DFT results

formula; space group; system; theory; remark; result
Pt₅In₃; Pbam; -; PBEsol; -; volume 16.6 Å^3/atom
CuZrP₂; P4/nmm; Au dopant on a Cu site, 1 in 8; vdW-DF3-opt1; doubtful: it includes the strain energy of another functional's geometry; substitutional energy 0.91 eV